Computed values

The (100) facet of RuNiGe$_2$ (ruthenium nickel germanide) (space group P2$_1$, no. 4) (d$_{slab}$ = 4.8 Å) was studied in LDA (remark: doubtful: it includes the strain energy of another functional's geometry), where its E$_{surf}$ equals 1.86 J m-2.